[HSE06] Hf3Co2NiSi3 [P3m1], (11-20) surface, 3.9 Å film (remark: doubtful: it includes the strain energy of another functional's geometry): surface formation energy = 1.81 J m⁻²
[PBEsol] Ga5 Sn1 Ti4 [P4/m], (110)-oriented surface, 4.5 Å thick film: surface formation energy = 2.08 J m⁻²
[PET-OMat-S (machine-learned potential)] Pt8 V1 [I4/mmm], (110)-oriented surface, 11.7 Å thick film: surface formation energy = 1.80 J m⁻²
[r2SCAN] alpha-Li₂IrO₃ [C2/m], (010)-oriented surface, 4.2 Å thick film: surface formation energy = 2.83 J m⁻²